First-principles data

r2SCAN run on CaGaZn (space group P63/mmc) finished: resistivity times mean free path along worst axis = 24.6 ×10⁻¹⁶ Ω m²
r2SCAN run on As3C3Hf2Ta4 (space group C2/c) finished: resistivity times mean free path along worst axis = 33.3 ×10⁻¹⁶ Ω m²
r2SCAN run on La5Ru2 (space group C2/c) finished: resistivity times mean free path along worst axis = 34.4 ×10⁻¹⁶ Ω m²
r2SCAN run on Ca2Pt4SnSi3 (space group P-4m2) finished: resistivity times mean free path along worst axis = 76.6 ×10⁻¹⁶ Ω m²
r2SCAN run on B2DyFe2 (space group I4/mmm) finished: resistivity times mean free path along worst axis = 19.6 ×10⁻¹⁶ Ω m², spin polarisation of current = 74 %
r2SCAN run on AlMg5Pd6 (space group Immm) finished: resistivity times mean free path along worst axis = 9.91 ×10⁻¹⁶ Ω m²
r2SCAN run on Al11Sr3 (space group Immm) finished: resistivity times mean free path along worst axis = 23.6 ×10⁻¹⁶ Ω m²
r2SCAN run on Sc5Rh4Cu (space group P4/mmm) finished: resistivity times mean free path along worst axis = 16.3 ×10⁻¹⁶ Ω m²